Calculated properties

Formula  Space group  System  Theory  Remark  Result
h-BN  P63/mmc  B on N's site next to Si on B's site, at the measured lattice, charge +1  r2SCAN  such values missed their lab check  initial-state chemical shift of the N 1s binding energy with respect to the defect-free host, averaged over 2 atoms located 1.9 Å from the center of the defect 0.86 eV; N 1s XPS binding energy shift from the pristine host (initial-state approximation, one atom 2.6 Å away from the defect center) 2.76 eV; initial-state chemical shift of the N 1s binding energy with respect to the defect-free host, averaged over 2 atoms located 2.8 Å from the center of the defect 0.59 eV; N 1s XPS binding energy shift from the pristine host (initial-state approximation, one atom 3.4 Å away from the defect center) 0.75 eV; N 1s binding energy shift from the defect-free crystal in the initial-state approximation, for one atom 3.5 Å from the defect centre (lower value of 2 site types at this distance) 0.73 eV; mean N 1s BE shift vs. defect-free bulk in the initial-state approximation (2 atoms 3.5 Å from the defect centre, higher-valued of 2 groups at this distance) 1.13 eV
wurtzite AlN  P63mc  Ga on Al's site next to Mg on Al's site, charge -1  r2SCAN  such values missed their lab check  N 1s XPS binding energy shift from the pristine host (initial-state approximation, one atom 1.2 Å away from the defect center) -0.96 eV; N 1s XPS binding energy shift from the pristine host (initial-state approximation, one atom 2.1 Å away from the defect center) -0.25 eV; initial-state chemical shift of the N 1s binding energy with respect to the defect-free host, averaged over 2 atoms located 2.6 Å from the center of the defect -1.17 eV; initial-state chemical shift of the N 1s binding energy with respect to the defect-free host, averaged over 2 atoms located 3.1 Å from the center of the defect -0.28 eV; N 1s XPS binding energy shift from the pristine host (initial-state approximation, one atom 3.4 Å away from the defect center) -1.07 eV